Simulation summary

According to HSE06 ΔSCF on r²SCAN geometries, Ge on Y's site next to Ge on Y's site in cubic Y2O3 in Ia-3 (charge 0, on the Y site with 6 O at 2.25 to 2.33 Å and the Y site with 6 O at 2.28 Å, atom: Ge with 4 O at 1.77 to 1.82 Å, part of the defect) (remark: such values missed their lab check) has a Ge 2p core-level binding energy shift relative to substitutional Ge on the Y site in charge state +1 of -0.42 eV.

At the PBEsol ΔSCF on r²SCAN geometries level, a complex of fluorine at an interstitial site and an antimony-for-silicon substitution ($\mathrm{F_{i}}$–$\mathrm{Sb_{Si}}$) in zincblende SiGe (an ordered alloy, charge 0, atom: Ge with 3 Si at 2.39 to 2.41 Å, 1 Sb at 2.63 Å and 1 F at 3.06 Å, 2.6 Å from the defect) (remark: such values missed their lab check; one k-point can split like atoms by about 0.3 eV) shows an E$_B$(Ge 2p) − E$_B$(Ge 2p, perfect crystal) of 0.18 eV.

At the PBEsol ΔSCF on r²SCAN geometries level, a complex of substitutional carbon and substitutional bismuth ($\mathrm{C_{Ge}}$–$\mathrm{Bi_{Ge}}$) in diamond-cubic Ge in Fd-3m (at the measured lattice, charge -1, atom: Ge with 1 C at 1.98 Å and 3 Ge at 2.43 to 2.52 Å, 2.0 Å from the defect) (remark: such values missed their lab check; one k-point can split like atoms by about 0.3 eV) shows an E$_B$(Ge 2p) − E$_B$(Ge 2p, perfect crystal) of 0.02 eV.

At the HSE06 ΔSCF level, a Ge atom (bonded to 1 O at 1.82 Å and 2 Ge at 2.44 to 2.47 Å; 2.0 Å from the defect's centre; 0.8 Å into the Ge from the interface) at interstitial H (charge -1; 1.0 Å into the amorphous GeO2 from the interface) in a stack of GeO$_2$/Ge(001) stack (remark: atoms' shifts narrowly missed their lab check; one small model of the interface; includes a wider rearrangement of the stack; atoms move off their sites; the H stays a proton, with its electrons on the stack's own atoms) shows a Ge 2p binding energy shift with respect to the average in the interior of defect-free germanium of -0.89 eV.

At the HSE06 ΔSCF on r²SCAN geometries level, Ge on Zr's site next to Mg on Zr's site in monoclinic ZrO2 in P21/c (charge -2, atom: Ge with 6 O at 1.83 to 2.18 Å, part of the defect) (remark: such values missed their lab check) shows a Ge 2p core-level binding energy shift relative to substitutional Ge on the Zr site in charge state 0 of -0.42 eV.

According to r²SCAN ΔSCF, a complex of a germanium-for-silicon substitution and an arsenic-for-silicon substitution ($\mathrm{Ge_{Si}}$–$\mathrm{As_{Si}}$) in 4H-SiC in P6$_3$mc (4H polytype, charge +1, on the Si site with 4 C at 1.88 to 1.89 Å and the Si site with 4 C at 1.89 to 1.90 Å, atom: Ge with 4 C at 1.95 to 1.98 Å, part of the defect) (remark: such values missed their lab check) has a Ge 2p core-level binding energy shift relative to substitutional Ge on the Si site in charge state 0 of 0.44 eV, a Ge 2p initial-state CLS vs. Ge_Si (q = 0) of 0.44 eV and a final-state component of the Ge 2p CLS (vs. Ge_Si with q = 0) of 0.00 eV.

According to HSE06 ΔSCF on r²SCAN geometries, Ge on La's site next to N on O's site in hexagonal La2O3 in P-3m1 (charge 0, on the O site with 4 La at 2.37 to 2.45 Å, atom: Ge with 1 N at 1.80 Å and 3 O at 1.81 to 1.87 Å, part of the defect) (remark: such values missed their lab check) has a Ge 2p core-level binding energy shift relative to substitutional Ge on the La site in charge state +1 of -0.79 eV.

According to HSE06 ΔSCF, a Ge atom (bonded to 2 Si at 2.40 Å and 1 Ge at 2.58 Å; 2.1 Å from the defect's centre; 2.1 Å into the Si0.5Ge0.5 from the interface) at a Ge vacancy (charge 0; 0.7 Å into the Si0.5Ge0.5 from the interface) in a stack of fully strained Si$_{0.5}$Ge$_{0.5}$ on Si(001) (remark: atoms' shifts narrowly missed their lab check; one small model of the interface; includes a wider rearrangement of the stack; atoms move off their sites) has a Ge 2p binding energy shift referenced to the average in the interior of defect-free Si$_{0.5}$Ge$_{0.5}$ of -0.05 eV.